Simulation summary

* SnHgS2 [R3m], on the lattice of PbHgS2: r2SCAN+rVV10 hole mass (harmonic mean over directions) 0.835 m_e